Calculations on Mg at the Zn position (next to 3 In and 6 Sc) in ScZnIn intermetallic [P31m] (1 in every 9 substituted) with PET-MAD-S 1.6 (machine-learned potential) yield a substitution energy of 0.65 eV.
Calculations on Mn at the Ti position (next to 8 Rh and 4 Ti) in Ti3Rh2Au intermetallic [P4/mmm] (1 in every 12 substituted) with DFT-HSE06 yield a substitution energy of 0.42 eV.